First-principles data

[r2SCAN] SrMgO2 [Pnma], (100) surface, ending in Mg (out of SrMg) over half a plane of O, Sr (out of SrMg), O, O, SrMg, 2 O, SrMg and O, from the bulk band edges: electron affinity = -0.47 eV
[r2SCAN] V0.75Mo0.25 [Im-3m], disordered solid solution: energy of formation = -0.07 eV per atom
[r2SCAN] beta-TiFeH(100) slab [Pmma], top layer a half layer of H, then TiFe: moment within spheres of topmost atoms (Ti) = 0.74 μB, moment within spheres of topmost atoms (Fe) = 2.20 μB
[r2SCAN] hafnium titanium nitride Hf2Ti3N4 [P-3m1], (0001) surface plane, top layer Ti, then N and Hf: work function = 4.71 eV
[r2SCAN] yttrium iron germanide YFe2Ge2 [I4/mmm], (101) surface plane, top layer a half layer of Y, then Fe: surface energy = 1.66 J/m²
[r2SCAN with HSE06 band edges] strontium molybdenum nitride Sr5Mo2N7 [P-1], C-on-N substitution, most favourable growth environment for this defect, position 2i, (x, y, z) = (0.03, 0.55, 0.82): formation energy with Fermi level in mid gap = 0.94 eV
[r2SCAN] Zn0.75Mg0.25TiO3 [R-3], disordered solid solution: volume = 10.3 Å³ per atom
[DD-RSH-CAM] magnesium zinc sulfide MgZnS2 [Pmc21], Li-on-Zn substitution: transition level above valence band (+1/-1) = 1.02 eV, transition level below conduction band (+1/-1) = 3.77 eV
[r2SCAN] Y5Zn4Al intermetallic [P4/mmm], (100) surface plane, top layer 5 Y, then Zn4Al and, on the other side, top layer Zn4Al, then 5 Y: mean surface energy = 1.41 J/m², mean tensile surface stress averaged over directions = 0.9 N/m
[r2SCAN] SrPdSn3 intermetallic [I4mm], dilute Si dopant (remark: it replaces Sn; with a chemical potential of -0.09 eV for the replaced atom): heat of solution from its element = 0.21 eV
[r2SCAN with HSE06 band edges] 3R-silver aluminate, N-on-O substitution, assuming phase equilibrium with the bulk decomposition products: formation energy with Fermi level at valence band top (charge +1) = 6.11 eV, formation energy with Fermi level at valence band top (charge 0) = 5.23 eV, formation energy with Fermi level at valence band top (charge -1) = 6.41 eV
[r2SCAN+rVV10] IrBi2 intermetallic [C2/m]: layer strain when freed = -1.0 %, layer spacing in the crystal = 6.27 Å, shortest contact between layers = 3.54 Å
[r2SCAN with HSE06 band edges] lithium peroxide (Li2O2) [C2/m], Cl-on-O substitution: unpaired electrons (charge +1) = 0.00, unpaired electrons (charge 0) = 1, unpaired electrons (charge -1) = 0.00
[r2SCAN+rVV10 with HSE06 band edges] sodium lead iodide Na2PbI4 [Cmmm], I self-interstitial: unpaired electrons (charge +1) = 0.00, unpaired electrons (charge 0) = 1, unpaired electrons (charge -1) = 0.00
[HSE06] gamma-In2Se3 [P61], (10-10) surface, ending in Se over In2Se3, from the bulk band edges: electron affinity = 4.36 eV [observed: In2Se3 (α): electron affinity = 3.6 eV (nanostructure, 57 nm thick nanosheet)]
[r2SCAN] gold(III) phosphate (AuPO4) [C2/c], (001) surface plane, top layer a half layer of Au, then O, from the bulk band edges: ionization potential = 7.00 eV